DFT results

InGaZnO4 (amorphous, quench rate = 270 K/ps), Zn atom (bonded to 3 O; to 4 O without the defect; 2.52 Å from the defect) at an O vacancy holding two H (charge +2; as one H on metal and a hydroxyl; the missing O was bonded to 1 In, 1 Ga and 2 Zn; nearest metals Ga at 1.8 Å, In at 2.1 Å, Zn at 2.4 Å, Zn at 2.5 Å and In at 3.5 Å) | HSE06 on r2SCAN geometries (remark: such values missed their lab check; a learned potential made the glass) | quadrupole coupling C_Q of ⁶⁷Zn: 51.0 MHz